We ran r2SCAN+SOC on p-type conduction in Cu2Te2Se5 (C2/m) (remark: The undoped crystal's own electrons and holes change the coefficient by 10 μV/K or more up to 10²¹ per cm³ at 300 K, up to 10²¹ at 600 K and up to 10²¹ at 900 K, and the second set's often at heavier doping and lower temperature too. Those values hang on the overlap, and on giving electrons and holes the same relaxation time. r2SCAN can close a real gap) and found that its thermopower at 600 K for a doping level of 1e+18 cm⁻³ is 13 μV/K and its thermopower at 600 K for a doping level of 1e+19 cm⁻³ is 14 μV/K. When electrons in Cu3VTe3S (R3m) is calculated with HSE06+SOC, the thermopower at 600 K for a doping level of 1e+18 cm⁻³ is -767 μV/K, the thermopower at 600 K for a doping level of 1e+19 cm⁻³ is -569 μV/K, the thermopower at 600 K for a doping level of 1e+20 cm⁻³ is -372 μV/K and the thermopower at 600 K for a doping level of 1e+21 cm⁻³ is -183 μV/K. We ran HSE06+SOC on CB electrons in ScBiTe3 (R3m) and found that its thermopower at 600 K for a doping level of 1e+18 cm⁻³ is -6 μV/K. We ran HSE06+SOC on CB electrons in full-Heusler AlNbFe2 (Fm-3m) and found that its thermopower at 600 K for a doping level of 1e+18 cm⁻³ is -498 μV/K, its thermopower at 600 K for a doping level of 1e+19 cm⁻³ is -303 μV/K, its thermopower at 600 K for a doping level of 1e+20 cm⁻³ is -131 μV/K and its thermopower at 600 K for a doping level of 1e+21 cm⁻³ is -42 μV/K. When p-type conduction in AlFe4VSi2 (R-3m) is calculated with HSE06+SOC, the thermopower at 600 K for a doping level of 1e+18 cm⁻³ is 682 μV/K, the thermopower at 600 K for a doping level of 1e+19 cm⁻³ is 485 μV/K, the thermopower at 600 K for a doping level of 1e+20 cm⁻³ is 292 μV/K and the thermopower at 600 K for a doping level of 1e+21 cm⁻³ is 126 μV/K. We ran HSE06+SOC on p-type conduction in monoclinic NiP2 and found that its thermopower at 600 K for a doping level of 1e+18 cm⁻³ is 603 μV/K, its thermopower at 600 K for a doping level of 1e+19 cm⁻³ is 407 μV/K, its thermopower at 600 K for a doping level of 1e+20 cm⁻³ is 230 μV/K and its thermopower at 600 K for a doping level of 1e+21 cm⁻³ is 118 μV/K. When p-type conduction in PdMg6O8 (Fm-3m) is calculated with HSE06+SOC (remark: The holes are so heavy that they may hop rather than move in bands, which the calculation assumes), the thermopower at 600 K for a doping level of 1e+18 cm⁻³ is 905 μV/K, the thermopower at 600 K for a doping level of 1e+19 cm⁻³ is 707 μV/K, the thermopower at 600 K for a doping level of 1e+20 cm⁻³ is 509 μV/K and the thermopower at 600 K for a doping level of 1e+21 cm⁻³ is 314 μV/K. When electrons in BiB3O6 (Pca21) is calculated with HSE06+SOC, the thermopower at 600 K for a doping level of 1e+18 cm⁻³ is -675 μV/K, the thermopower at 600 K for a doping level of 1e+19 cm⁻³ is -476 μV/K, the thermopower at 600 K for a doping level of 1e+20 cm⁻³ is -280 μV/K and the thermopower at 600 K for a doping level of 1e+21 cm⁻³ is -105 μV/K.